crystal & symmetry & case & theory & Voronoi atomic spin population ρ [electrons] \\
\hline
monoclinic hafnium(IV) oxide & No. 14 & magnesium on the hafnium site next to niobium on the hafnium site, charge -2, spin 1/2, about C1 symmetry, nucleus: Hf with 7 O at 2.06 to 2.27 Å, 3.28 Å from the atom with the most spin & DD-PBE0 on HSE06 geometries & 0.000 \\